Computed values

Formula	Space group	System	Theory	Remark	ΔE_sub [eV]
NbFeNi2	I4/mmm	V substituting for Nb, 1 in 9	PET-OMat-S (machine-learned potential)	-	0.01
Mg₂RuPt₉	P4/mmm	Fe_Ru center, 1 of 4 replaced	r2SCAN	doubtful: the cells may be in different spin or electronic states, so their differences needn't come from the stated change	-1.82
Na₆WP₄	P6₃mc	As_P center (7-fold site), 1 of 16 replaced	GAM	doubtful: it includes the strain energy of another functional's geometry	0.16
spinel manganese ferrite	Fd3̄m	Pt_Fe center, 1 of 8 replaced	SCAN+rVV10	doubtful: it includes the strain energy of another functional's geometry	2.30